Computed values

When skutterudite-type NiSb₃ (-1.5% biaxial strain in (110), no Poisson relaxation) is calculated with PBE, the mean distance to the closest neighbouring atom is 2.560 Å, the minimum distance from Ni to its nearest neighbors is 2.555 Å and the first-shell Ni bond distance (max.) is 2.573 Å.
When K2MgH4 (space group I4/mmm) (+3.6% biaxial strain in the (001) plane, other dimensions held) is calculated with PBEsol, the mean distance to the closest neighbouring atom is 2.246 Å, the minimum distance from H to its nearest neighbors is 1.988 Å and the first-shell H bond distance (max.) is 2.068 Å.
We ran PBEsol on elpasolite (K₂NaAlF₆) (+2% biaxial strain in (111), no Poisson relaxation) and found that its mean distance to the closest neighbouring atom is 2.084 Å, its minimum distance from Na to its nearest neighbors is 2.287 Å and its first-shell Na bond distance (max.) is 2.287 Å.
When Mo1 Nb1 W1 (space group Fmm2) (+3.6% biaxial strain in (001), no Poisson relaxation) is calculated with PBEsol, the mean distance to the closest neighbouring atom is 2.748 Å, the minimum distance from Nb to its nearest neighbors is 2.816 Å and the first-shell Nb bond distance (max.) is 2.858 Å.
We ran rVV10 on Pd1 S1 Se1 (space group P2₁/c) (uniaxial ε_[001] = +1%, ε⊥ = 0) and found that its mean distance to the closest neighbouring atom is 2.325 Å, its minimum distance from S to its nearest neighbors is 2.141 Å and its first-shell S bond distance (max.) is 2.416 Å.
When Ti4ZnPbC2 (space group P-6m2) (-3% uniaxial strain along [11-20], other dimensions held) is calculated with PBE, the mean distance to the closest neighbouring atom is 2.314 Å, the minimum distance from Ti to its nearest neighbors is 2.102 Å and the first-shell Ti bond distance (max.) is 2.137 Å.
When a two-dimensional crystal of Bi1 Sb1 Se3 (under an in-plane biaxial strain of +3%) is calculated with PBE, the mean distance to the closest neighbouring atom is 2.886 Å, the thickness d from the bottommost to the topmost atom is 6.782 Å, the minimum distance from Se to its nearest neighbors is 2.798 Å and the first-shell Se bond distance (max.) is 3.098 Å.
When a two-dimensional crystal of Bi is calculated with r²SCAN, the mean distance to the closest neighbouring atom is 3.018 Å, the thickness d from the bottommost to the topmost atom is 1.713 Å, the length of lattice vector a is 4.304 Å and the mean distance between the bismuth site and the 3 closest atoms is 3.018 Å.
We ran LDA on Ca1 Nb1 O2 S1 (space group P4/mmm) (constrained to the SrNbO₂S lattice) and found that its mean distance to the closest neighbouring atom is 2.256 Å and its mean distance between the calcium site and the 12 closest atoms is 3.044 Å.
We ran PBE+D3(BJ) on ordered MoS₁.₅Se₀.₅ (space group Pmm2) (+3.6% biaxial strain in (010), no Poisson relaxation) and found that its mean distance to the closest neighbouring atom is 2.446 Å, its minimum distance from Mo to its nearest neighbors is 2.412 Å and its first-shell Mo bond distance (max.) is 2.550 Å.
When a sheet of InGaSe2 (+2% biaxial strain in its plane) is calculated with PBEsol, the mean distance to the closest neighbouring atom is 2.571 Å, the thickness d from the bottommost to the topmost atom is 5.019 Å, the minimum distance from In to its nearest neighbors is 2.605 Å and the first-shell In bond distance (max.) is 2.624 Å.
We ran PBEsol on Ag2 K2 Se1 Te1 (space group P4mm) (+2% biaxial strain in (001), no Poisson relaxation) and found that its mean distance to the closest neighbouring atom is 3.026 Å, its minimum distance from Se to its nearest neighbors is 2.818 Å and its first-shell Se bond distance (max.) is 2.818 Å.
We ran r²SCAN on ordered Sn₀.₁₂₅Si₀.₈₇₅ (space group Amm2) (constrained to the GeSi₇ lattice) and found that its mean distance to the closest neighbouring atom is 2.333 Å and its mean distance between the tin site and the 4 closest atoms is 2.472 Å.
We ran PBEsol on Ca3 O4 Ta1 (space group Pm-3m) (constrained to the Ca₃VO₄ lattice) and found that its mean distance to the closest neighbouring atom is 2.314 Å and its mean distance between the tantalum site and the 6 closest atoms is 2.314 Å.
When ordered Hf₀.₅Zr₀.₅O₂ (space group P4/mmm) (constrained to the HfTiO₄ lattice) is calculated with PBEsol, the mean distance to the closest neighbouring atom is 2.122 Å and the mean distance between the zirconium site and the 8 closest atoms is 2.132 Å.
When Ba1 Ge1 Mn1 (space group P4/nmm) (-2.4% biaxial strain in (001), no Poisson relaxation) is calculated with PBE, the mean distance to the closest neighbouring atom is 2.794 Å, the minimum distance from Mn to its nearest neighbors is 2.537 Å and the first-shell Mn bond distance (max.) is 2.537 Å.